## KCrSe2 in R-3m
DFT-HSE06 results
calculated band-gap energy: 1.60 eV

## γ-Ag3SI
r2SCAN+rVV10, at 0 K, by one route results
spontaneous polarization: 13.1 μC/cm²

## Cs3Zr4Se8 in R3m
r2SCAN+rVV10 results
V/N: 29.3 Å³ per atom

## double perovskite Ba2HoNbO6
DFT-r2SCAN results
density: 6.94 g/cm³
E_hull (compound itself excluded from the hull): -72 meV/atom